Calculations on SrTiSi3O9 (P-6c2) with r2SCAN yield a calculated bandgap energy of 3.67 eV.
Calculations on CdTi₃N₂ (P6₃/mmc) with r2SCAN yield a ΔEf of -1.39 eV/atom.
Calculations on SrSc2O4 (Cmcm) with r2SCANh yield a calculated bandgap energy of 4.22 eV.
With r2SCAN+rVV10, we obtain for MgZnSe2 (P-4m2) a volume of 24.2 Å³ per atom.
Calculations on MgAl₂SiN₄ (Pc) with r2SCAN yield a density ρ of 3.21 g cm⁻³, a decomposition energy (negative if stable) of 27 meV atom⁻¹ and an E_coh per atom of 5.56 eV/atom.
With r2SCAN, we obtain for RhRuO4 (Cmmm) a compression modulus of 271 GPa.
With r2SCAN+rVV10, we obtain for the InNbO₃ (0001) surface (R3̄) a specific surface energy of 0.15 J/m².
With HSE06, we obtain for Ba₈PbGe₇O₂₄ (P1) a net magnetization of 0.00 μB/atom.
Calculations on CaIrZn₂ (Pnma) with r2SCAN yield a volume of 18.9 Å³ per atom.
Calculations on pirquitasite (AZTS) (I4̄) with DD-r2SCANH with spin-orbit coupling yield an Eg^dir − Eg (DD-r2SCANH) of 0.00 eV.
With r2SCAN, we obtain for La₂Pt₃Si (Pmm2) a density ρ of 11.01 g cm⁻³, a decomposition energy (negative if stable) of 39 meV atom⁻¹, an E_coh per atom of 6.14 eV/atom and a density of states at the Fermi energy of 0.53 per eV per atom.
Calculations on a (213̄0) slab of yuanjiangite (AuSn) with r2SCAN yield a specific surface energy of 0.68 J/m².
With r2SCAN, we obtain for a neutral vacancy on the nitrogen sublattice (VN) in Zr₈C₃N₄ (C2/m) (nitrogen-rich environment) an energy of formation of 3.54 eV.
Calculations on Na₄ThMo₄O₁₆ (I4₁/a) with r2SCAN yield a density ρ of 4.15 g cm⁻³, a decomposition energy (negative if stable) of -7 meV atom⁻¹ and an E_coh per atom of 5.60 eV/atom.
Calculations on Ti6Ga2N (P4/mmm) with r2SCAN yield a density ρ of 5.48 g cm⁻³, a decomposition energy (negative if stable) of 54 meV atom⁻¹, an E_coh per atom of 5.04 eV/atom and a density of states at the Fermi energy of 0.80 per eV per atom.
With PBEsol, we obtain for zirconium(III) nitride (P6₃/mmc) a modulus of rigidity (G) of 175 GPa and an E of 431 GPa. In the lab, ZrN (NaCl type, Fm-3m) shows a shear modulus of 159 GPa. In the lab, ZrN (fcc, Fm-3m) shows a Young's modulus of 510 GPa.
Calculations on Bi₄ZrSi₅O₁₈ (Pm) with HSE06 yield a ΔEf of -2.34 eV/atom.
Calculations on ErMgPd (P6̄2m) with r2SCAN yield a density ρ of 7.86 g cm⁻³, a decomposition energy (negative if stable) of -16 meV atom⁻¹ and a density of states at the Fermi energy of 0.73 per eV per atom.
Calculations on the luzonite-type In₀.₂₅Ga₀.₇₅P (110) surface with r2SCAN+rVV10 yield an electron affinity (semilocal DFT) of 3.86 eV and an ionization potential (semilocal DFT) of 5.47 eV.
With HSE06, we obtain for LiAlTiO₄ (P4₃22) a calculated minimum direct energy gap of 4.74 eV.
With r2SCAN, we obtain for an interstitial magnesium atom (Mgᵢ) in palladium(II) metaarsenate (P3̄1m) a binding energy of an extra magnesium atom to the host lattice of 1.98 eV, an insertion voltage for a single Mg atom of 0.99 V, a partial atomic volume of a single added Mg atom of 23.6 Å3 and a difference in total cell magnetic moment (with minus without one interstitial Mg atom) of 2 μ_B.
With HSE06, we obtain for Sr₅Bi₂O₂ (P4/mmm) a calculated minimum direct energy gap of 1.19 eV and a calculated band gap including spin-orbit coupling of 0.63 eV.
With r2SCAN, we obtain for Ga2AsS (P4/mmm) a net magnetization of 0.00 μB/atom.
Calculations on ordered MgSe₀.₇₅S₀.₂₅ (R3m) with derived from HSE06, and from the study of doping limits (r2SCAN+rVV10, against HSE06's band edges) yield an energy difference between the n-type and p-type doping limits of 3.99 eV.
Calculations on CuIn2PSe2 (I-4m2) with r2SCAN+rVV10 yield a compression modulus of 67 GPa.
With r2SCAN, we obtain for the (100) surface of Hf3Zr2Al2Si2 (P21/c) a specific surface energy of 1.75 J/m².
With r2SCAN, against HSE06's band edges, we obtain for phosphorus substituting for sulfur (PS) in Cd₅OS₄ (I4̄m2) a classical capture barrier of 0.42 eV and an acceptor PL peak energy of 0.71 eV.
With r2SCAN, we obtain for the Sc₃Fe₈Al (101̄1) surface (R3m) a specific surface energy of 2.05 J/m².
Calculations on Mg2Si2As3P (C2) (gap: HSE06, wavelength: 589, thickness: 500) with r2SCAN with independent particles and HSE06's gap, at long wavelengths yield an index of refraction n(λ → ∞) at the independent-particle level of 2.89 and a long-wavelength birefringence in the independent-particle approximation of 0.032.
Calculations on a neutral vacancy on the zinc sublattice (VZn) in Zn₃Te₂Se (Cc) (zinc-rich environment) with r2SCAN+rVV10 yield an energy of formation of 2.71 eV.
With r2SCAN, we obtain for La₂O₂(O₂) (C2/m) a ΔEf of -3.12 eV/atom.
With r2SCAN, we obtain for CuMg₄O₅ (I4/mmm) a compression modulus of 173 GPa.